CF (space group P-3m1) | r2SCAN+rVV10 | ΔE_f: -0.96 eV per atom
LiCu5Mg3Zn4Al4Se16 (space group P1) | DFT (r2SCAN) | ΔE_f: -0.88 eV per atom
BaPr2Lu2O7 (space group P21) | DFT (r2SCAN) | ΔE_f: -3.54 eV per atom
LaEuZnTaO6 (space group Pc) | DFT (r2SCAN) | ΔE_f: -3.09 eV per atom
FrRu2P2 (space group Amm2) | DFT (r2SCAN) | ΔE_f: -0.65 eV per atom
W2Co3Si (space group P63/mmc) | DFT (r2SCAN) | ΔE_f: -0.17 eV per atom
rhombohedral Y2Co17 | DFT (r2SCAN) | ΔE_f: -0.07 eV per atom
YZrWOs3 (space group P63mc) | DFT (r2SCAN) | ΔE_f: -0.32 eV per atom
HfN2 (space group I4/mcm) | DFT (r2SCAN) | ΔE_f: -0.97 eV per atom
CsSc4Se6 (space group Pmm2) | DFT (r2SCAN) | ΔE_f: -1.92 eV per atom
Ru2Se3S (space group P21) | hybrid DFT (HSE06) | ΔE_f: -0.67 eV per atom
Mg7Sn9F48 (space group R-3) | DFT (r2SCAN) | ΔE_f: -3.09 eV per atom